formula  system  method  remark  result
bare Ru(0001) slab  reaction HfCpCl3 → C5H4Cl3Hf* + H* (by C-H scission; HfCpCl3 = trichloro(cyclopentadienyl)hafnium) at a full inhibitor layer of aniline (bound by aniline → C6H6N* + ½ H2; 1.9 per nm²), surface cell area 1.57 nm², p = 10 Pa  transition-state theory on r2SCAN+rVV10  not checked against measurements; assumes that the H is carried off; with estimated vibrations  lg(r_net / s⁻¹) per site, competing pathways excluded, T = 150 °C 1.3; lg(r_net / s⁻¹) per site, competing pathways excluded, T = 250 °C 3.5; lg(r_net / s⁻¹) per site, competing pathways excluded, T = 350 °C 4.0
non-crystalline HfO2 with 6.7 surface OH groups per square nanometer  reaction Ru(tmm)(CO)3 → Ru(tmm)(CO)2* + CO (Ru(tmm)(CO)3 = tricarbonyl(trimethylenemethane)ruthenium) at a full inhibitor layer of acetylacetone (enol) (bound by Hacac + OH* → C5H7O2* + H2O; 3.3 per nm²), less one molecule per cell,, surface cell area 1.19 nm², p = 10 Pa  transition-state theory on r2SCAN+rVV10  not checked against measurements; from a constrained structure, not a true saddle; one patch of a glass that a learned potential made; with estimated vibrations  lg(r_net / s⁻¹) per site, competing pathways excluded, T = 150 °C -21.8; lg(r_net / s⁻¹) per site, competing pathways excluded, T = 250 °C -17.7; lg(r_net / s⁻¹) per site, competing pathways excluded, T = 350 °C -14.9
bare W(110)  reaction [C6H5N]H* + Hf(OiPr)4 → [C6H5N]Hf(OiPr)3* + iPrOH (Hf(OiPr)4 = tetraisopropoxohafnium) at a full inhibitor layer of aniline (bound by aniline → C6H6N* + ½ H2; 2.0 per nm²), 1.48 nm² cell, gas at 10 Pa  transition-state theory on r2SCAN+rVV10  not checked against measurements; with estimated vibrations  lg(r_net / s⁻¹) per site, competing pathways excluded, T = 150 °C 4.1; lg(r_net / s⁻¹) per site, competing pathways excluded, T = 250 °C 4.1; lg(r_net / s⁻¹) per site, competing pathways excluded, T = 350 °C 4.0
a-Si3N4 with 4.3 NH2/nm² and 4.3 NH/nm²  reaction [C4H11O3Si]* + Ru(tmm)(CO)3 → [C4H11O3Si]Ru(tmm)(CO)2* + CO (Ru(tmm)(CO)3 = tricarbonyl(trimethylenemethane)ruthenium) at a full inhibitor layer of butyltrihydroxysilane (bound by Si(nBu)(OH)3 + NH2* → SiC4H11O3* + NH3; 3.4 per nm²), surface cell area 1.16 nm², p = 10 Pa  transition-state theory on ωB97M-V//r2SCAN+rVV10  not checked against measurements; its edge-sharing tetrahedra may be unusually reactive; one patch of a glass that a learned potential made; the slab has a lower form; with estimated vibrations  lg(r_net / s⁻¹) per site, competing pathways excluded, T = 150 °C -17.7; lg(r_net / s⁻¹) per site, competing pathways excluded, T = 250 °C -14.4; lg(r_net / s⁻¹) per site, competing pathways excluded, T = 350 °C -12.1
non-crystalline Al2O3 with 7.2 surface OH groups per square nanometer  reaction O-H* + MoOCl4 → O-MoOCl3* + HCl at a full inhibitor layer of bis(dimethylamino)dimethylsilane (bound by SiMe2(NMe2)2 + H* → SiC4H12N* + C2H7N; 1.8 per nm²), less one molecule per cell,, surface cell area 1.11 nm², p = 10 Pa  transition-state theory on optB88-vdW//r2SCAN+rVV10  not checked against measurements; one patch of a glass that a learned potential made; other bonds change too; the slab has a lower form; with estimated vibrations  lg(r_net / s⁻¹) per site, competing pathways excluded, T = 250 °C 4.2; lg(r_net / s⁻¹) per site, competing pathways excluded, T = 400 °C 4.1; lg(r_net / s⁻¹) per site, competing pathways excluded, T = 550 °C 4.0
non-crystalline SiO2 with 4.1 surface OH groups per square nanometer  reaction O-H* + Ru(tmm)(CO)3 → O-Ru(CO)3(tmm·H)* (Ru(tmm)(CO)3 = tricarbonyl(trimethylenemethane)ruthenium) at a full inhibitor layer of butylphosphonic acid (bound by BuPO3H2 + OH* → PC4H10O3* + H2O; 3.4 per nm²), surface cell area 1.45 nm², p = 10 Pa  transition-state theory on rev-vdW-DF2//r2SCAN+rVV10  not checked against measurements; a structure isn't fully relaxed; from a constrained structure, not a true saddle; one patch of a glass that a learned potential made; the final products' energy is unknown; the slab has a lower form; with estimated vibrations  lg(r_net / s⁻¹) per site, competing pathways excluded, T = 150 °C -39.5; lg(r_net / s⁻¹) per site, competing pathways excluded, T = 250 °C -32.3; lg(r_net / s⁻¹) per site, competing pathways excluded, T = 350 °C -27.4
pristine TiN(100)  reaction [C4H9S]* + Mo(C6H6)2 → [C4H9S]Mo(C6H6)* + C6H6 at a full inhibitor layer of butanethiol (bound by BuSH → C4H9S* + ½ H2; 5.6 per nm²), less one molecule per cell,, surface cell area 1.78 nm², p = 10 Pa  transition-state theory on rev-vdW-DF2//r2SCAN+rVV10  not checked against measurements; a structure isn't fully relaxed; from a constrained structure, not a true saddle; other bonds change too; the reference layer relaxed to a lower form; with estimated vibrations  lg(r_net / s⁻¹) per site, competing pathways excluded, T = 150 °C -39.6; lg(r_net / s⁻¹) per site, competing pathways excluded, T = 250 °C -32.1; lg(r_net / s⁻¹) per site, competing pathways excluded, T = 350 °C -27.0
non-crystalline Ta2O5 with 4.7 surface OH groups per square nanometer  reaction O-H* + Ru(tmm)(CO)3 → O-Ru(CO)3(tmm·H)* (Ru(tmm)(CO)3 = tricarbonyl(trimethylenemethane)ruthenium) at a full inhibitor layer of bis(dimethylamino)dimethylsilane (bound by SiMe2(NMe2)2 + H* → SiC4H12N* + C2H7N; 3.1 per nm²), less one molecule per cell,, surface cell area 1.27 nm², p = 10 Pa  transition-state theory on rev-vdW-DF2//r2SCAN+rVV10  not checked against measurements; from a constrained structure, not a true saddle; one patch of a glass that a learned potential made; the product can fall back, so it assumes a further step that takes 1 s; the slab has a lower form; with estimated vibrations  lg(r_net / s⁻¹) per site, competing pathways excluded, T = 150 °C -15.2; lg(r_net / s⁻¹) per site, competing pathways excluded, T = 250 °C -15.0; lg(r_net / s⁻¹) per site, competing pathways excluded, T = 350 °C -14.9